DFT results

3C-SiC; MACE-MPA-0 (machine-learned potential); energy relative to the P3m1 phase -1.07 meV/atom